First-principles data

HSE06 gives Ag2Cu2Sn (space group I4mm) a volume per atom of 16.9 Å³ per atom.

PBEsol gives YW2B6 (space group P6/mmm) a heat of formation of -0.36 eV/atom.

PBEsol gives Zn₂MnBa₂As₂O₂ (space group I4/mmm) a D(E) averaged from about 0.2 eV below to about 0.2 eV above EF of 0.354 states/eV per atom, a degree of spin polarisation around EF of -75.58 % and a max. atomic spin moment ms of 3.801 μ_B.

r²SCAN+D3(BJ)-ATM gives MgBaO₂ (space group P3₁21) a lowest Γ-point phonon frequency excluding acoustic modes (imaginary reported as negative) of 86.38 cm-1, a mean high-frequency relative permittivity of 3.407, an orientationally averaged refractive index in the long-wavelength limit of 1.846 and an optical birefringence (extraordinary minus ordinary) of 0.021.

r2SCAN predicts that In3GaP2Sb2 (space group C2) (+2% biaxial strain in the (100) plane) has a volume per atom of 29.0 Å³ per atom.

r2SCAN gives rhombohedral Al4C3 (space group R-3m) (+3.6% shear strain between [0001] and [11-20]) a static dielectric constant ε0 of 16.1.

LDA gives CsIS₃ (space group R3m) a calculated band gap Eg of 0.53 eV.

PBEsol predicts that C15 Co₂Ti (shear strain of +3.6% between the [001] and [110] directions) (remark: without LO-TO splitting) has a highest Γ-point phonon frequency of 397 cm-1.